Simulation summary

[r2SCAN] amorphous InGaZnO4, Ga atom (with a share of the trapped electrons; neighbours O at 1.92, 1.93 and 1.97 Å; nearest metal Zn at 2.63 Å; 1.55 Å from the defect) at an O vacancy holding one H (charge -1; as H on metal; the missing O was bonded to 1 In, 2 Ga and 1 Zn; nearest metals Ga at 1.5 Å, Zn at 1.7 Å, In at 2.4 Å, Ga at 2.5 Å and Ga at 2.9 Å) (remark: a learned potential made the glass; it may ionize in a larger cell; metals trap two of the electrons, and in HSE06 such forms are almost never as stable as charge +1): n_s(defect) − n_s(no defect) within the same atom's sphere = 0.19